Computed values

Calculations on the gas-phase DEA reaction CHF2CF2CH2F + e⁻ → CHF2CF2CH2 + F⁻ (parent molecule: 1,1,2,2,3-pentafluoropropane) with CCSD(T)//ωB97X-D3(BJ) (remark: not checked against measurements) yield an Eth (thermochemical, 0 K) of 1.32 eV.
With binary-encounter-Bethe (BEB) theory on Hartree-Fock orbitals with an ωB97M-V threshold, we obtain for gaseous SiCpCl2 (name: dichloro(cyclopentadienyl)silicon) (remark: not checked against measurements) a maximum total electron-impact ionization cross section of 19.5 Å² and an electron energy at the peak of the ionisation cross section of 71 eV.